Q: What does transition-state theory on ωB97M-V//r²SCAN+rVV10 give for p-toluidine adsorbed on amorphous SiO2 with 4.1×10¹⁴ OH/cm² (supercell area 1.45 nm², p_gas = 10 Pa) (remark: not checked against measurements; one patch of a glass that a learned potential made; the slab has a lower form)?
A: The log10 of the equilibrium fractional coverage by the intact molecule, ignoring reactions (250 °C) is -3.8.

Task: estimate the transition-state theory on optB88-vdW//r²SCAN+rVV10 result for MoCl5 adsorbed on a full inhibitor layer of ethanol (bound by EtOH → C2H5O* + ½ H2; 5.7 per nm²) on bare Ru(0001) slab (supercell area 1.57 nm², p_gas = 10 Pa) (remark: not checked against measurements; it binds more strongly between the inhibitors; the adsorbed precursor is ionized, so this holds only at about one per cell; with estimated vibrations).
Answer: log10 of the equilibrium fractional coverage by the intact molecule, ignoring reactions (400 °C) -1.4